Computed values

## Si(100)-(2×1) surface with one NH2 and one H per dimer and all NH2 groups aligned on one side of the row, reaction NH2* + aniline → NHPh* + NH3, 1.18 nm² cell, gas at 10 Pa
transition-state theory on ωB97M-V//r2SCAN+rVV10 results
remark: r2SCAN+rVV10 missed its lab check on sticking probabilities; with estimated vibrations
log10(r_net / s⁻¹) per site at 150 °C, competing reactions neglected: -12.5
log10(r_net / s⁻¹) per site at 250 °C, competing reactions neglected: -10.4
log10(r_net / s⁻¹) per site at 350 °C, competing reactions neglected: -8.9
log10(r_net / s⁻¹) per site at 450 °C, competing reactions neglected: -7.9

## gas-phase dissociative ionization e⁻ + MoCpMe2 → MoCpMe + CH3⁺ + 2 e⁻
PBE0-D3(BJ)//ωB97X-D3(BJ) results
remark: not checked against measurements; a ground state's spin is unsure
thermochemical threshold at 0 K: 12.32 eV

## AlMe2Cl adsorbed on amorphous Si2N2O with 1.7 NH2, 3.4 OH and 3.4 NH per nm², coverage 0.85 per nm², intact
ωB97M-V//r2SCAN+rVV10 results
remark: not checked against measurements; one small patch, and a learned potential made the glass; counts from the monomer, though the vapour can be largely dimers; the surface is metastable, as it has a lower form
adsorption energy, negative when adsorption is favourable: -1.60 eV

## SiCl3OCH(CH2N(CH3)2)(CH3) adsorbed on the Ni termination of δ-Ni2Si(100) (unit cell with b < a < c)
r2SCAN+rVV10//rev-vdW-DF2 results
remark: the same calculation in rev-vdW-DF2 missed its lab check
surface binding energy of the adsorbate, Eb (negative if bound): -1.99 eV
formation energy (against CH4(g), NH3(g), H2O(g), SiH4(g), HCl(g) and H2(g)): -0.45 eV

## amorphous SiO2 with 4.1 OH per 100 Å² of surface, reaction BuCCH → C6H9* + H* (by C-H scission, opening one of the surface's Si-O bonds; BuCCH = 1-hexyne), 1.45 nm² cell, gas at 10 Pa
transition-state theory on r2SCAN+rVV10 results
remark: this method missed its lab check on sticking probabilities; a higher saddle may lie on the way; one patch of a glass that a learned potential made; the product can fall back, so it assumes a further step that takes 1 s; the slab has a lower form; with estimated vibrations
log10(r_net / s⁻¹) per site at 150 °C, competing reactions neglected: -14.6
log10(r_net / s⁻¹) per site at 250 °C, competing reactions neglected: -12.4
log10(r_net / s⁻¹) per site at 350 °C, competing reactions neglected: -12.4
log10(r_net / s⁻¹) per site at 450 °C, competing reactions neglected: -12.6

## amorphous InGaZnO4 of low density (4.75 g/cm³), O atom (bonded to 1 In and 2 Zn; 3.36 Å from the defect) at an O vacancy (charge 0; the missing O was bonded to 1 In and 2 Zn; nearest metals In at 2.0 Å, Zn at 2.2 Å, Zn at 2.6 Å, Ga at 3.1 Å and Ga at 3.3 Å)
r2SCAN results
remark: such values missed their lab check; a learned potential made the glass; includes a lasting rearrangement of the glass
electric quadrupole coupling constant C_Q of the O-17 nucleus: 4.11 MHz
asymmetry ηQ of the quadrupole coupling tensor: 0.35

## amorphous HfO2 film surface carrying 6.7 fluorine atoms per nm², ligand transfer F* + HCl → Cl* + HF, which hands Cl to a top Hf atom (originally bonded to 5 F and 1 O), 1.19 nm² cell
transition-state theory on ωB97M-V//r2SCAN+rVV10 results
remark: r2SCAN+rVV10 missed its lab check on barriers; a lower path may exist; one patch of a glass that a learned potential made; the barrier may be largely the molecule's release from another site; the products lie above the transition state; the surface is metastable, as it has a lower form
log10 of the rate of passing over the activation barrier in s⁻¹ per available site, gas reactant at 1 Torr, 150 °C: 1.7
log10 of the rate of passing over the activation barrier in s⁻¹ per available site, gas reactant at 1 Torr, 250 °C: 1.9
log10 of the rate of passing over the activation barrier in s⁻¹ per available site, gas reactant at 1 Torr, 350 °C: 2.0

## monoclinic ZrO2 (P21/c, no. 14), native Zr interstitial, charge +3, spin 1/2, about C1 symmetry, nucleus: Zr with 7 O at 2.03 to 2.38 Å and 1 Zr at 2.57 Å, part of the defect and with the most spin
PBEsol on HSE06 geometries results
remark: hardly checked against measurements for such a metal; much of the isotropic part may be the PAW potential's error; the isotropic part is numerically unsure by about 3 MHz; the orbital term is left out, and may be large; the isotropic part lacks core polarization
isotropic hyperfine parameter a for zirconium-91: 28.2 MHz